At the DFT (LDA) level, a two-dimensional (2D) nanosheet of ScSbSe₂Te (in-plane εxx = εyy = +1%) shows an average nearest-neighbor distance ⟨dNN⟩ of 2.771 Å, a thickness excluding van der Waals radii of 6.596 Å, a shortest Sc nearest-neighbour distance of 2.783 Å and a distance from scandium to the furthest atom in its first coordination sphere of 2.802 Å.

At the DFT-PBEsol level, LaYAl₂S₆ (space group No. 155) (+2.4% (0001) biaxial strain, out-of-plane dimension fixed) shows an average nearest-neighbor distance ⟨dNN⟩ of 2.495 Å, a shortest Y nearest-neighbour distance of 2.722 Å and a distance from yttrium to the furthest atom in its first coordination sphere of 2.722 Å.

According to DFT-PBEsol, Hf₂ZrTiO₈ (space group No. 6) (+4.5% (010) biaxial strain, out-of-plane dimension fixed) has an average nearest-neighbor distance ⟨dNN⟩ of 2.032 Å, a shortest Ti nearest-neighbour distance of 1.931 Å and a distance from titanium to the furthest atom in its first coordination sphere of 2.387 Å.

According to DFT-PBE, t-zirconium oxide (-3.6% (001) biaxial strain, out-of-plane dimension fixed) has an average nearest-neighbor distance ⟨dNN⟩ of 2.040 Å, a shortest Zr nearest-neighbour distance of 2.040 Å and a distance from zirconium to the furthest atom in its first coordination sphere of 2.040 Å.

At the DFT (r2SCAN) level, TaAg (space group No. 129) (under +3% shear between [110] and [001]) shows an average nearest-neighbor distance ⟨dNN⟩ of 2.763 Å, a shortest Ta nearest-neighbour distance of 2.761 Å and a distance from tantalum to the furthest atom in its first coordination sphere of 3.403 Å.

According to DFT-PBE, KNiP₃O₉ (space group No. 146) (+1.5% (112̄0) biaxial strain, out-of-plane dimension fixed) has an average nearest-neighbor distance ⟨dNN⟩ of 1.663 Å, a shortest P nearest-neighbour distance of 1.501 Å and a distance from phosphorus to the furthest atom in its first coordination sphere of 1.638 Å.

At the DFT-PBE level, Ce₂SnSiO₈ (space group No. 119) (+2% (110) biaxial strain, out-of-plane dimension fixed) shows an average nearest-neighbor distance ⟨dNN⟩ of 1.909 Å, a shortest Ce nearest-neighbour distance of 2.255 Å and a distance from cerium to the furthest atom in its first coordination sphere of 2.434 Å.

According to DFT-PBE, Sn2PbSi (space group Pmm2) (+1.5% biaxial strain in the (001) plane, other dimensions held) has an average nearest-neighbor distance ⟨dNN⟩ of 2.777 Å, a shortest Si nearest-neighbour distance of 2.719 Å and a distance from silicon to the furthest atom in its first coordination sphere of 2.783 Å.